Compound, System, Theory, Remark, Bader charge of the reacting W atom at the transition state [e], Bader charge of the reacting C atom at the transition state [e], Bader charge of the reacting H atom at the transition state [e]
"W (110), bare", "reaction Ru(tmm)(CO)3 → C7H5O3Ru* + H* (by C-H scission; Ru(tmm)(CO)3 = tricarbonyl(trimethylenemethane)ruthenium) at a full inhibitor layer of butanethiol (bound by BuSH → C4H9* + S* + ½ H2; 2.7 per nm²), surface cell area 1.48 nm²", r²SCAN+rVV10, "an unconfirmed saddle; the inhibitors move aside, over an unknown barrier", 0.35, -0.49, -0.11